First-principles data

1. NbS2/monolayer arsenene: r2SCAN+rVV10 with HSE06 band edges (remark: this method failed a lab check: a barrier's change between two contacts, against spectra) Schottky barrier to the conduction band 1.882 eV, Schottky barrier to the valence band 0.223 eV
2. TiSi2 (111) [Fddd]/La2O3 (110) [Ia-3] interface: r2SCAN+rVV10 with HSE06 band edges (remark: this method failed a lab check: a barrier's change between two metals on one substrate) Schottky barrier to the conduction band 1.97 eV, Schottky barrier to the valence band 2.94 eV
3. WB (001) [I41/amd]/WS2 (0001) [P63/mmc] interface: r2SCAN+rVV10 with HSE06 band edges (remark: this method failed a lab check: a barrier's change between two metals on one substrate) Schottky barrier to the conduction band 0.38 eV, Schottky barrier to the valence band 1.12 eV
4. Rh/ZnSe (110): r2SCAN with HSE06 band edges (remark: this method failed a lab check: a barrier's change between two contacts on one III–V crystal; this method failed a lab check: a barrier's change between two nitrides or other such compounds on Si or Ge) Schottky barrier to the conduction band 0.94 eV, Schottky barrier to the valence band 1.35 eV
5. Ni2Ge/CdS (0001): r2SCAN with HSE06 band edges (remark: this method failed a lab check: a barrier's change between two contacts on one III–V crystal; this method failed a lab check: a barrier's change between two nitrides or other such compounds on Si or Ge) Schottky barrier to the conduction band 0.27 eV, Schottky barrier to the valence band 1.89 eV
6. TiSi2/InGaAs2 (001): r2SCAN with HSE06 band edges (remark: this method failed a lab check: a barrier's change between two contacts on one III–V crystal; this method failed a lab check: a barrier's change between two nitrides or other such compounds on Si or Ge) Schottky barrier to the conduction band -0.07 eV, Schottky barrier to the valence band 0.59 eV
7. NdMg2 (100) [Fd-3m]/Cu2CdSiTe4 (001) [I-42m] interface: r2SCAN+rVV10 with HSE06 band edges (remark: this method failed a lab check: a barrier's change between two metals on one substrate; 4f levels left out) Schottky barrier to the conduction band 0.96 eV, Schottky barrier to the valence band 0.18 eV
8. Na/Ga2AsSb (001): r2SCAN with HSE06 band edges (remark: this method failed a lab check: a barrier's change between two contacts on one III–V crystal; this method failed a lab check: a barrier's change between two nitrides or other such compounds on Si or Ge) Schottky barrier to the conduction band 0.01 eV, Schottky barrier to the valence band 0.40 eV
9. PdCu3/diamond (100): r2SCAN with HSE06 band edges (remark: this method failed its lab check) Schottky barrier to the conduction band 4.37 eV, Schottky barrier to the valence band 0.93 eV
10. Immm V3B4(112) on P21/c ZrO2(11-1): r2SCAN+rVV10 with HSE06 band edges (remark: this method failed a lab check: a barrier's change between two metals on one substrate) Schottky barrier to the conduction band 1.39 eV, Schottky barrier to the valence band 3.81 eV
11. VZn3/4H-SiC (000-1): r2SCAN with HSE06 band edges (remark: this method failed its lab check) Schottky barrier to the conduction band 1.59 eV, Schottky barrier to the valence band 1.54 eV
12. PbF2 (111) (fluorite type) with a Sb (0001) overlayer: r2SCAN+rVV10 with HSE06 band edges Schottky barrier to the conduction band 2.19 eV
13. amorphous Al0.9Ge0.1O1.55 on Ge: r2SCAN with hybrid band edges (remark: a learned potential made the glass; this method failed its lab check) conduction band offset of Al0.9Ge0.1O1.55 with respect to Ge 2.369 eV, valence band offset of Ge with respect to Al0.9Ge0.1O1.55 4.023 eV
14. NiSi2/BeTe (001): r2SCAN with HSE06 band edges (remark: this method failed a lab check: a barrier's change between two contacts on one III–V crystal; this method failed a lab check: a barrier's change between two nitrides or other such compounds on Si or Ge) Schottky barrier to the conduction band 1.42 eV, Schottky barrier to the valence band 0.99 eV
15. Ta2AlC/H-terminated diamond (111): r2SCAN with HSE06 band edges (remark: this method failed its lab check) Schottky barrier to the conduction band 4.77 eV, Schottky barrier to the valence band 0.52 eV
16. HoMg (100) [Pm-3m]/MoS2 (0001) [P63/mmc] interface: r2SCAN+rVV10 with HSE06 band edges (remark: this method failed a lab check: a barrier's change between two metals on one substrate; 4f levels left out) Schottky barrier to the conduction band 0.53 eV, Schottky barrier to the valence band 0.92 eV
17. Ta (100) [Im-3m]/Ga2O3 (01-12) [R-3c] interface: r2SCAN+rVV10 with HSE06 band edges (remark: this method failed a lab check: a barrier's change between two metals on one substrate) Schottky barrier to the conduction band 0.64 eV, Schottky barrier to the valence band 4.00 eV
18. Ni(111) on HfO2(110) (polar orthorhombic hafnia structure): r2SCAN+rVV10 with HSE06 band edges Schottky barrier to the conduction band 2.86 eV [measured: Ni on HfO2: Schottky barrier for electrons = 3.4 eV (ALD film on (100) Si, internal photoemission)]
19. CoSi on 4H-SiC(000-1): r2SCAN with HSE06 band edges (remark: this method failed its lab check) Schottky barrier to the conduction band 1.30 eV, Schottky barrier to the valence band 1.84 eV [measured: CoSi on SiC (α): Schottky barrier for electrons = 1.05 eV (n-type, polycrystalline silicide contact)]
20. ScSi on SiGe(001): r2SCAN with HSE06 band edges Schottky barrier to the conduction band 0.53 eV, Schottky barrier to the valence band 0.50 eV
21. Mo on AlGaN2(0001): r2SCAN with HSE06 band edges (remark: this method failed its lab check) Schottky barrier to the conduction band 1.55 eV, Schottky barrier to the valence band 2.63 eV
22. ZrC on 3C-SiC(110): r2SCAN with HSE06 band edges (remark: this method failed its lab check) Schottky barrier to the conduction band 0.49 eV, Schottky barrier to the valence band 1.73 eV
23. ScNi2 (100) [Fd-3m]/Ca4P2O (001) [I4/mmm] interface: r2SCAN+rVV10 with HSE06 band edges (remark: this method failed a lab check: a barrier's change between two metals on one substrate) Schottky barrier to the conduction band 0.65 eV, Schottky barrier to the valence band 1.39 eV
24. LaPd3/SiGe (110): r2SCAN with HSE06 band edges (remark: this method failed its lab check) Schottky barrier to the conduction band 0.74 eV, Schottky barrier to the valence band 0.29 eV